[PBE] rutile tantalum(IV) oxide: heat of formation = -2.56 eV per atom
[r²SCAN] skutterudite NiSb3, under biaxial strain of -1.5% in the (110) plane: DOS within ~0.4 eV of E_F = 0.496 states/eV per atom, energy difference ΔE with respect to the unstrained lattice = 4.863 meV per atom, average in-plane stress (tensile positive) = -2.171 GPa
[LDA] tetragonal LaZnSb2 (P4/nmm): heat of formation = -0.66 eV per atom
[r²SCAN] Ga2AlAs2Sb (Imm2), +0.75% uniaxial strain along [100]: average volume per atom = 24.9 A^3/atom
[GW (G0W0 from PBE)] orthorhombic Al3PSb2 (Imm2): calculated energy band gap = 1.50 eV
[PBEsol] trigonal titanium(IV) oxide (P3_221), fixed GeO2 cell (remark: doubtful): electron effective mass m* = 3.60 m_e; vs experiment: unstrained TiO2 (anatase, I41/amd): electron mass = 1 m_e (smallest effective mass, slightly oxygen-deficient)
[LDA] wurtzite aluminium nitride: modulus of rigidity (Hill average) = 128.2 GPa, Hill-averaged Young's modulus = 317.7 GPa, single-crystal elastic constant C11 = 393.9 GPa, single-crystal elastic constant C12 = 133.1 GPa, single-crystal elastic constant C13 = 102.5 GPa; vs experiment: shear modulus = 126 GPa (ceramic, hot-pressed), Young's modulus = 345 GPa (hexagonal), C11 = 410 GPa (wurtzite, 300 K), C12 = 140 GPa (hexagonal, single crystal, extracted by fitting measured SAW data, surface acoustic wave velocities), C13 = 100 GPa (wurtzite, 300 K)
[GFN1-xTB (tight binding)] Ga4Al2PAs5 (P3m1): average volume per atom = 22.9 A^3/atom
[Stillinger-Weber (force field)] ZnCdSeTe (Pmm2), -1% uniaxial strain along [010]: average volume per atom = 27.9 A^3/atom
[r²SCAN] Pt4Tl2Bi3I3, sheet (remark: doubtful): VBM depth below vacuum = 4.98 eV
[PBE] orthorhombic ordered Zr0.5Ti0.5Si (Pmn2_1), under biaxial strain of +1.6% in the (010) plane: DOS within ~0.2 eV of E_F = 0.308 states/eV per atom, energy difference ΔE with respect to the unstrained lattice = 6.752 meV per atom, average in-plane stress (tensile positive) = 4.134 GPa
[PBEsol] orthorhombic RuCo3Si8 (Cmmm) (remark: doubtful: it includes the strain energy of another functional's geometry): heat of formation = -0.49 eV per atom
[PET-OMAD-S (machine-learned potential)] trigonal TiMoCN (P3m1), under biaxial strain of -3.6% in the (10-10) plane: energy difference ΔE with respect to the unstrained lattice = 54.71 meV per atom, average in-plane stress (tensile positive) = -25.77 GPa
[PBE+D3(BJ)] NbWS4 (Cm): average volume per atom = 17.8 A^3/atom
[PBEsol] Ag9In2Ga (P2/m): heat of formation = -0.05 eV per atom
[HSE06@PBE] SnO2 (P6222): calculated energy band gap = 3.46 eV; vs experiment: SnO2 (tetragonal): band gap = 3.6 eV (bulk value)
[GLLB-SC] orthorhombic SnPbO3 (Amm2), -3.6% biaxial (001) strain at constant perpendicular cell length: electron effective mass m* = 0.35 m_e
[EAM (force field)] orthorhombic FePtNi (Imm2): modulus of rigidity (Hill average) = 48.59 GPa, Hill-averaged Young's modulus = 134.5 GPa, Hill-averaged Poisson ratio = 0.384, longitudinal sound speed in the polycrystalline material = 4.232 km/s, shear sound speed (polycrystalline) = 1.839 km/s, Θ_D (elastic) = 270.7 K
[SevenNet-0 (machine-learned potential)] orthorhombic germanous oxide (Cmce) (remark: doubtful: it includes the strain energy of another functional's geometry): heat of formation = -1.10 eV per atom; vs experiment: GeO (phase not stated): formation enthalpy = -261.9 kJ/mol (298.15 K, brown form)
[PBE] příbramite (copper antimony diselenide) (Pnma), under biaxial strain of -2% in the (010) plane: lattice parameter a = 6.336 Å, unit-cell parameter b = 4.105 Å, unit-cell parameter c = 14.73 Å, calculated density = 5.952 g/cm^3, average nearest-neighbor distance = 2.466 Å, shortest Cu–neighbor distance in the first coordination shell = 2.400 Å
[PET-MAD-S 1.6 (machine-learned potential)] tetragonal CsAgFCl (P4/mmm): heat of formation = -1.47 eV per atom
[LDA] ZrSi3C4 (P3m1): average volume per atom = 11.6 A^3/atom
[LDA] SnGe (P63mc): average volume per atom = 27.7 A^3/atom
[r²SCAN] AlInGa4P4As2 (Cm): directionally averaged hole effective mass (harmonic mean) = 0.243 m_e